First-principles data

When the (010) surface of monoclinic ordered Sc0.75In0.25N (C2/m, monoclinic) (slab thickness = 4.8 Å) is calculated with DFT-PBEsol, the average distance from each atom to its closest neighbor is 2.176 angstrom, the z_max − z_min of the slab's atomic positions is 3.281 angstrom and the separation of the closest pair of atoms is 2.076 angstrom.
When the (110) surface of zinc-blende CdTe (F-43m) (14.0 Å film) is calculated with DFT-PBE, the average distance from each atom to its closest neighbor is 2.825 angstrom, the z_max − z_min of the slab's atomic positions is 12.13 angstrom and the separation of the closest pair of atoms is 2.805 angstrom.
We ran DFT-PBE on the (101) surface of CdIn2Se4 (I-42m) (5.3 Å film) and found that its average distance from each atom to its closest neighbor is 2.531 angstrom, its z_max − z_min of the slab's atomic positions is 4.283 angstrom and its separation of the closest pair of atoms is 2.474 angstrom.
When the (001) surface of Na3PS4 (I-43m) (17.3 Å film) is calculated with DFT-PBEsol, the average distance from each atom to its closest neighbor is 2.347 angstrom, the z_max − z_min of the slab's atomic positions is 16.36 angstrom and the separation of the closest pair of atoms is 2.050 angstrom.
When a two-dimensional structure of triclinic Mo3Se2S4 (P1, triclinic) (2L) is calculated with PBE+D3(BJ), the average distance from each atom to its closest neighbor is 2.428 angstrom, the height difference Δz between the highest and lowest atoms is 9.651 angstrom and the mean interlayer distance is 6.188 angstrom.
We ran DFT-PBE on the (100) surface of monoclinic TaReSi4 (C2/m, monoclinic) (slab thickness = 7.9 Å) and found that its average distance from each atom to its closest neighbor is 2.536 angstrom, its z_max − z_min of the slab's atomic positions is 6.764 angstrom and its separation of the closest pair of atoms is 2.487 angstrom.
We ran DFT-PBE on the (010) surface of monoclinic Pb3Se2Te (C2/m, monoclinic) (slab thickness = 6.7 Å) and found that its average distance from each atom to its closest neighbor is 3.067 angstrom, its z_max − z_min of the slab's atomic positions is 4.666 angstrom and its separation of the closest pair of atoms is 3.030 angstrom.
We ran rev-vdW-DF2 on a two-dimensional structure of orthorhombic ordered GeS0.25Se0.75 (Pmc21, orthorhombic) (layer count 1) and found that its average distance from each atom to its closest neighbor is 2.502 angstrom, its height difference Δz between the highest and lowest atoms is 2.574 angstrom, its unit-cell parameter a is 4.261 angstrom and its unit-cell edge length b is 7.788 angstrom.
When the (100) surface of orthorhombic PdNiGe (Pmn21, orthorhombic) (slab thickness = 3.9 Å) is calculated with DFT-PBEsol, the average distance from each atom to its closest neighbor is 2.411 angstrom, the z_max − z_min of the slab's atomic positions is 2.712 angstrom and the separation of the closest pair of atoms is 2.314 angstrom.
We ran DFT-PBE on the (001) surface of monoclinic ZnWO4 (P2/c, monoclinic) (slab thickness = 7.5 Å) and found that its average distance from each atom to its closest neighbor is 1.836 angstrom, its z_max − z_min of the slab's atomic positions is 7.093 angstrom and its separation of the closest pair of atoms is 1.752 angstrom.
We ran DFT (r2SCAN) on the (010) surface of monoclinic BaN2 (C2/c, monoclinic) (slab thickness = 8.7 Å) and found that its average distance from each atom to its closest neighbor is 1.702 angstrom, its z_max − z_min of the slab's atomic positions is 7.404 angstrom and its separation of the closest pair of atoms is 1.196 angstrom.
We ran DFT (r2SCAN) on the (100) surface of tetragonal Pb2SnSe3 (I4/mmm, tetragonal) (slab thickness = 4.3 Å) and found that its average distance from each atom to its closest neighbor is 2.822 angstrom, its z_max − z_min of the slab's atomic positions is 1.902 angstrom and its separation of the closest pair of atoms is 2.790 angstrom.